Simulation summary

zinc(II) selenide (ZnSe), substitutional Ge on the Zn site, charge +2, atom: Ge with 4 Se at 2.41 Å, part of the defect | r²SCAN ΔSCF (remark: such values missed their lab check) | Ge 2p initial-state CLS vs. Ge_Zn (q = 0) 2.38 eV